{"formula": "otherwise adsorbate-free Ge(001)-(2×1)", "case": "reaction SiH2Cl* → SiHCl* + H* (decomposition of an adsorbed fragment; the group's H moves to a surface Ge atom that is bonded to its site, and its Si atom bonds to a surface Ge atom that is bonded to its site) at neighbouring atoms of two dimers in one row (Ge-SiH2Cl and Ge-Cl), slab model with a 2.56 nm² lateral cell", "xc": "rev-vdW-DF2//r²SCAN+rVV10", "remark": "not checked against measurements", "reaction energy to the product, at the best site found [eV]": -0.02}
{"formula": "a 6-atom W cluster on bare wurtzite ZnO(10-10)", "case": "lowest form found, unreacted with the surface", "xc": "HSE06+D3(BJ)//r²SCAN+rVV10", "remark": "the same calculation in r2SCAN+rVV10 missed its lab check; a larger cell may hold a lower, longer shape; rests on an intact structure that is metastable against reacting with the surface; the program warned about an electronic state", "binding energy per atom relative to isolated adatoms (positive = bound) [eV]": 2.65, "E_bind per atom, free-atom reference (positive = stable) [eV]": 5.39, "splitting energy into 4-atom + 2-atom adsorbed clusters [eV]": 4.26}
{"formula": "indium arsenide InAs", "case": "point defect B(In), defect conc. 1E20/cm³, charge 0", "xc": "PBEsol (partly with r²SCAN force constants) + T-matrix and Boltzmann transport", "remark": "the same calculation in r2SCAN missed its lab check; the host's gap nearly or wholly closes in this functional", "defect contribution to the mean phonon scattering rate at 0.5 THz [ns⁻¹]": 0.16, "defect contribution to the mean phonon scattering rate at 1 THz [ns⁻¹]": 5.5, "defect contribution to the mean phonon scattering rate at 1.5 THz [ns⁻¹]": 54, "defect contribution to the mean phonon scattering rate at 2 THz [ns⁻¹]": 62}
{"formula": "lutetium osmium silicide LuOs₂Si₂", "sg": "I4/mmm", "xc": "TASK", "remark": "not checked against measurements", "G/A (ballistic) across (001) [×10¹⁵ S/m²]": 0.674, "G/A (ballistic) across (100) [×10¹⁵ S/m²]": 0.601, "G/A (ballistic) across (110) [×10¹⁵ S/m²]": 0.570, "G/A (ballistic) across (101) [×10¹⁵ S/m²]": 0.622, "G/A (ballistic) across (111) [×10¹⁵ S/m²]": 0.577, "mean ballistic G/A, averaged over all planes [×10¹⁵ S/m²]": 0.630}
{"formula": "Σ3 (11-1)/(-1-15)[1-10] asymmetric tilt grain boundary in rock-salt TaC", "xc": "PBEsol + Landauer transport", "remark": "the same calculation in r2SCAN missed its lab check on pure metals' clean boundaries", "area-normalized resistance [fΩ m²]": 2.69, "electron reflection coefficient R (mean), (11-1) side incidence [%]": 75.7, "electron reflection coefficient R (mean), (-1-15) side incidence [%]": 72.8, "Landauer conductance per unit area [×10¹⁵ S/m²]": 0.2762}
{"formula": "HfO₂:Ca (Pca2₁, 3.12% cation-site substitution, 1.56% of O sites vacant for charge balance)", "case": "(001) film, +2% biaxial strain, Hf₃₁CaO₆₃ SQS cell, homogeneous polarization switching via Pbcm with O crossing the cation planes", "xc": "r²SCAN+rVV10", "transition-state volume per cation [Å^3]": 33.11, "calculated band gap Eg (at the transition state) [eV]": 3.5}
{"formula": "Cu2O", "sg": "Pn-3m", "case": "interstitial H next to interstitial H, charge 0, atom: Cu with 1 H at 1.56 Å, 1 O at 1.86 Å and 1 Cu at 2.44 Å, 1.6 Å from the defect", "xc": "PBEsol ΔSCF on r²SCAN geometries", "remark": "such values missed their lab check, which had only other elements", "Cu 2p core-electron binding energy shift (ΔCEBE) relative to the pristine lattice [eV]": 0.52}
{"formula": "rutile SnO2", "sg": "P42/mnm", "case": "vacancy of Sn, charge -1, spin 1/2, about C1 symmetry, nucleus: Sn with 6 O at 2.00 to 2.26 Å, 3.07 Å from the atom with the most spin", "xc": "hybrid DFT (HSE06)", "remark": "the state is in doubt", "local spin population from Voronoi analysis [electrons]": 0.000, "atomic s spin population ρs (PAW sphere) [electrons]": -0.001, "l = 1 component of the spin population in the atom's PAW sphere [electrons]": -0.001, "integrated d spin density inside the atomic PAW sphere [electrons]": 0.001, "f-electron spin density integrated over the atomic PAW sphere [electrons]": 0.001}
{"formula": "aqueous-phase F⁻ attack that cleaves the Si–N bond of the SiN_x model cluster Si(NH₂)₃-NHSiH₃", "case": "plus 3 explicit H2O, etchant conc. 1 M, proceeding associatively", "xc": "ωB97M-V/C-PCM//B3LYP-D4", "remark": "this method missed its lab check", "ΔGPC relative to isolated reactants (T = 25 °C) [kJ/mol]": 9.5}
{"formula": "oxygen vacancy near the a-SiO₂/a-InGaZnO₄ interface", "case": "0.7 Å into the amorphous InGaZnO4 from interface 2, total charge +1, reaction: H in the O vacancy → the vacancy + H on a nearby anion", "xc": "HISS + transition-state theory with a kT/h prefactor", "remark": "one path at one site in one model; the products have a lower arrangement; not checked against measurements", "log10(k_rev/s⁻¹) with zero-point energy correction at 125 °C": 1.9, "log10(k_rev/s⁻¹) with zero-point energy correction at 400 °C": 6.6}
{"formula": "zinc-blende SiGe", "case": "point defect Cuᵢ, an ordered alloy, charge 0, spin 1/2, about Td symmetry, nucleus: Si with 4 Ge at 2.41 to 2.44 Å and 1 Cu at 2.45 Å, 2.45 Å from the atom with the most spin, mean of 4 alike", "xc": "PBEsol on HSE06 geometries", "remark": "probably depends on the cell's size; the isotropic part lacks core polarization", "isotropic ²⁹Si hyperfine parameter A_iso [MHz]": -29.3, "anisotropic part b of the silicon-29 hyperfine interaction (where A∥ = a + 2b) [MHz]": -0.14}
{"formula": "the (-101) surface of monoclinic (P21/c) Hf0.5Zr0.5O2", "case": "with water at a chemical potential of -1.0 eV from a free molecule's energy at 0 K, lowest termination found", "xc": "r²SCAN+rVV10", "remark": "this method missed its lab check", "surface energy [J/m²]": 1.10}
{"formula": "SiH₃CH₃ on the Si-terminated IrSi(011) surface (axes b < a < c)", "xc": "optB88-vdW//rev-vdW-DF2", "remark": "the same calculation in rev-vdW-DF2 missed its lab check on binding energies", "harmonic free energy of adsorption at 10 Pa and 200 °C [eV]": 0.68, "harmonic free energy of adsorption at 10 Pa and 300 °C [eV]": 0.89, "harmonic free energy of adsorption at 10 Pa and 400 °C [eV]": 1.11}
{"formula": "amorphous In-Ga-Zn oxide (In:Ga:Zn = 1:3:2)", "case": "O atom (bonded to 2 In, 1 Ga and 1 Zn at 1.87 to 2.40 Å), defect-free, quenched sample 3", "xc": "r²SCAN with semicore states", "remark": "such values missed their lab check; a learned potential made the glass", "¹⁷O QCC (C_Q) [MHz]": -2.27}
{"formula": "amorphous phase of In-Ga-Zn-O with 2:3:1 cation stoichiometry", "case": "metal atom (of those within 4 Å) whose 1s level changes most at an O vacancy (charge +2)", "xc": "r²SCAN ΔSCF", "remark": "not checked against measurements; a learned potential made the glass; some sites include a lasting rearrangement of the glass", "1σ width of the Ga 2p core-level shift (CLS) distribution for the 6 sites where that species is Ga [eV]": 0.38}
{"formula": "amorphous phase of In-Ga-Zn-O with 5:1:6 cation stoichiometry", "case": "90 O atoms, melt-quench model no. 4, without defects", "xc": "LAK on r²SCAN geometries", "remark": "such values missed their lab check; a learned potential made the glass", "mean absolute ¹⁷O quadrupolar coupling constant C_Q over all sites [MHz]": 2.86, "magnitude of the ¹⁷O quadrupole coupling constant C_Q averaged over the 23 atoms with 3 metal nearest neighbors [MHz]": 4.14, "magnitude of the ¹⁷O quadrupole coupling constant C_Q averaged over the 65 atoms with 4 metal nearest neighbors [MHz]": 2.45}